Simulation summary

Q: What does r2SCAN+SOC give for C7H3Li2NO4 (C2/c)?
A: The r2SCAN band gap with spin-orbit coupling is 3.48 eV.

Q: What does r2SCAN meta-GGA give for AgInGaSn (Pmm2)?
A: The average Bader volume per Ag atom is 19.5 Å3, the average Bader volume per In atom is 23.1 Å3, the average Bader volume per Ga atom is 18.4 Å3 and the average Bader volume per Sn atom is 27.0 Å3.

Q: What does r2SCAN meta-GGA give for La4Mg5Co2 (P2/m)?
A: The volume-specific absorption cross-section σ_abs/V of a small sphere in H₂O (400–700 nm) is 22 μm²/μm³ and the volume-specific absorption cross-section σ_abs/V of a small sphere in H₂O (700–1350 nm) is 4.8 μm²/μm³.

Task: estimate the r2SCAN meta-GGA result for Ni7Ge4 (Imm2).
Answer: plasma frequency 3.97 eV, rms Fermi velocity ⟨v_F²⟩^(1/2) 3.72 ×10⁵ m/s, λ × ρ_0 12.5 ×10⁻¹⁶ Ω m², min. plasma freq. 3.21 eV, Drude plasma energy (maximum over directions) 5.07 eV and best-axis ρλ 7.96 ×10⁻¹⁶ Ω m²

Q: What does HSE06 hybrid DFT give for BaHI (P4/nmm)?
A: The calculated electronic band gap is 3.58 eV.

Task: estimate the HSE06 hybrid DFT result for FeH3C4PO4 (Cc).
Answer: calculated electronic band gap 4.82 eV

Task: estimate the r2SCAN+rVV10 shifted to the HSE06 gap result for C3H10Cu2N14 (P-1).
Answer: static refractive index n(0) 1.90, high-frequency dielectric constant 3.61, refractive index at a wavelength of 589 nm 2.00, long-wavelength Δn 0.420, Δn at 589 nm 0.518 and absorption threshold for vertical transitions at α = 1 μm⁻¹ 2.63 eV

Q: What does r2SCAN meta-GGA give for LaMgSi (I4/mmm) (remark: metallic, and in good metals electrons carry most of the heat)?
A: The Pugh ratio (K/G) is 1.38, the longitudinal speed of sound is 5.19 km/s, the shear sound velocity is 3.15 km/s, the average acoustic velocity is 3.48 km/s, the Debye temperature is 355 K and the κ_min is 0.75 W m-1 K-1.

Q: What does r2SCAN meta-GGA give for Cu4Au3Ga (Immm)?
A: The plasma frequency is 6.35 eV, the rms Fermi velocity ⟨v_F²⟩^(1/2) is 9.64 ×10⁵ m/s, the λ × ρ_0 is 12.2 ×10⁻¹⁶ Ω m², the min. plasma freq. is 5.44 eV, the Drude plasma energy (maximum over directions) is 6.92 eV and the best-axis ρλ is 10.6 ×10⁻¹⁶ Ω m².

Task: estimate the r2SCAN meta-GGA result for TaRh2Cu (Fm-3m).
Answer: real relative permittivity (n² − k²) at 633 nm 5.0 and imaginary part of the dielectric constant at a wavelength of 633 nm 12

Task: estimate the r2SCAN+rVV10 result for (NH4)2SO4 (Pna21).
Answer: electron DOS mass m_de 0.51 m_e, conduction band effective density of states N_c at 300 K 9.3e+18 cm^-3, CB1–CB2 separation 1.33 eV, effective mass (holes) 19 m_e, density of states effective mass of holes 19 m_e and effective DOS N_v (T = 300 K) 2.1e+21 cm^-3

Task: estimate the r2SCAN meta-GGA result for Nb2FeSi2 (Immm).
Answer: zz component of the Si electric-field-gradient tensor in its principal axis system 3.01 ×10²¹ V/m² and Si-site field-gradient asymmetry parameter 0.51

Task: estimate the r2SCAN meta-GGA result for LaInS3 (P21/m).
Answer: energy offset between the first and second valence bands 0.27 eV

Task: estimate the r2SCAN+U+rVV10 result for NaTlFe2I8 (C2/m).
Answer: zz component of the Na electric-field-gradient tensor in its principal axis system -0.145 ×10²¹ V/m², Na-site field-gradient asymmetry parameter 0.83, unsigned quadrupole coupling constant (QCC) of Na 0.365 MHz, maximum sodium nuclear quadrupole resonance (NQR) frequency 0.202 MHz, zz component of the Tl electric-field-gradient tensor in its principal axis system -6.98 ×10²¹ V/m² and Tl-site field-gradient asymmetry parameter 0.74

Task: estimate the r2SCAN+rVV10 result for Tl3NpTi2Te6 (C2/m).
Answer: total magnetic moment per atom 0.00 Bohr magnetons per atom

Q: What does HSE06 hybrid DFT give for MoSe4Cl (P-1)?
A: The calculated electronic band gap is 1.80 eV.

Q: What does r2SCAN meta-GGA give for Sc2TeSe (P63/mmc)?
A: The real relative permittivity (n² − k²) at 633 nm is -4.3 and the imaginary part of the dielectric constant at a wavelength of 633 nm is 8.6.

Task: estimate the r2SCAN meta-GGA result for DyNiP (P63/mmc).
Answer: interband imaginary permittivity ε″ at 3 eV 5.8 and interband imaginary permittivity ε″ at 5 eV 8.7

Q: What does r2SCAN meta-GGA give for Ni2Sb3Te (Pm)?
A: The elastic constant C46 is -3.8 GPa.

Task: estimate the r2SCAN meta-GGA result for Ca2PtAl3 (R-3m).
Answer: resistivity–mean free path product along the worst axis 15.0 ×10⁻¹⁶ Ω m²

Task: estimate the r2SCAN meta-GGA result for Rh2ZnSn2 (P4/mbm).
Answer: zz component of the Sn electric-field-gradient tensor in its principal axis system 11.5 ×10²¹ V/m² and Sn-site field-gradient asymmetry parameter 0.26

Q: What does r2SCAN+rVV10 give for Ga2Te2S (Cc)?
A: The formation energy per atom is -0.47 eV/atom.

Q: What does r2SCAN+rVV10 give for RbRhAs (P4/nmm)?
A: The volume-specific absorption cross-section σ_abs/V of a small sphere in H₂O (400–700 nm) is 19 μm²/μm³ and the volume-specific absorption cross-section σ_abs/V of a small sphere in H₂O (700–1350 nm) is 14 μm²/μm³.

Task: estimate the r2SCAN+rVV10 result for Rb3Na3CdBr8 (R-3m).
Answer: average Bader volume per Rb atom 28.4 Å3, average Bader volume per Na atom 9.8 Å3, average Bader volume per Cd atom 17.4 Å3 and average Bader volume per Br atom 42.3 Å3